{"compound": "ordered Rb0.25K0.75Br", "space_group": "Cmmm", "method": "r²SCAN+rVV10", "average volume per atom [Å³ per atom]": 36.3}
{"compound": "Sr3Cu2O4I2", "space_group": "I4/mmm", "method": "r²SCAN+U+rVV10", "average volume per atom [Å³ per atom]": 19.2}
{"compound": "YPuBr6", "space_group": "C2", "method": "hybrid DFT (HSE06)", "calculated minimum direct energy gap [eV]": 3.52}
{"compound": "Rh6Ga5Ge", "space_group": "Cmmm", "method": "DFT (r2SCAN)", "absorptive part of the interband relative permittivity at 0.5 eV": 30, "absorptive part of the interband relative permittivity at 0.75 eV": 23, "absorptive part of the interband relative permittivity at 1 eV": 21, "absorptive part of the interband relative permittivity at 1.25 eV": 20, "absorptive part of the interband relative permittivity at 1.5 eV": 15, "absorptive part of the interband relative permittivity at 2 eV": 15}
{"compound": "Li3Y(BO3)2", "space_group": "P21/c", "method": "DFT (r2SCAN)", "bulk modulus B [GPa]": 89}
{"compound": "Ni20Ga3B6", "space_group": "Fm-3m", "method": "DFT (r2SCAN)", "remark": "metallic, and in good metals electrons carry most of the heat", "B/G": 2.67, "speed of longitudinal sound waves [km/s]": 6.46, "transverse elastic wave velocity vt [km/s]": 3.23, "average acoustic velocity [km/s]": 3.62, "Debye temp. [K]": 506, "glass limit of κ_lat [W/m·K]": 1.6}
{"compound": "Tl4TeSe4", "space_group": "C2/m", "method": "r²SCAN+rVV10", "N(EF) including spin-orbit coupling [per eV per atom]": 0.014}
{"compound": "V4Al3", "space_group": "I4/mmm", "method": "DFT (r2SCAN)", "3d-projected local density of states at the Fermi level per eV per vanadium atom": 0.75, "3p-projected local density of states at the Fermi level per eV per aluminum atom": 0.12}
{"compound": "CaAg2Ge2", "space_group": "P4/nmm", "method": "DFT (r2SCAN)", "ρλ along the worst axis [×10⁻¹⁶ Ω m²]": 20.2}
{"compound": "CaPtBi", "space_group": "F-43m", "method": "r²SCAN+rVV10", "absorptive part of the interband relative permittivity at 3 eV": 16, "absorptive part of the interband relative permittivity at 5 eV": 10}
{"compound": "ScFe4Sn", "space_group": "F-43m", "method": "DFT (r2SCAN)", "CIELAB lightness L*": 79, "a*": 3, "CIE 1976 b* coordinate": 4, "CIELAB chroma C*": 5}
{"compound": "RbNa2Ag3As2", "space_group": "R-3m", "method": "r²SCAN+rVV10", "absolute value of the nuclear quadrupole coupling constant of sodium [MHz]": 0.489, "highest NQR transition frequency for Na [MHz]": 0.245, "EFG Vzz (Ag) [×10²¹ V/m²]": -17.3, "Ag quadrupolar asymmetry parameter ηQ": 0.06, "EFG Vzz (As) [×10²¹ V/m²]": 3.62, "As quadrupolar asymmetry parameter ηQ": 0.00}